With DFT (r2SCAN), we obtain for a crystalline Be gate on amorphous ZrO₂, with 4.5 interfacial O atoms per nm² (remark: a learned potential made the glass; this method failed its lab check) an effective work function (EWF) of 3.666 eV.

Calculations on a Rh₃Hf gate on amorphous ZrO₂ with r²SCAN with HSE06 band edges (remark: a learned potential made the glass; doubtful) yield a p-type SBH of 3.504 eV.

Calculations on Fm-3m Co2MnGa(100) on Pm-3m BaZrO3(100) with r²SCAN+rVV10 with HSE06 band edges (remark: this method failed a lab check: a barrier's change between two metals on one substrate) yield an n-type SBH of 1.59 eV and a p-type SBH of 3.08 eV.

Calculations on the interface between PdGe and 3C-SiC(110) with DFT (r2SCAN) yield an interfacial energy of 2.15 J/m2.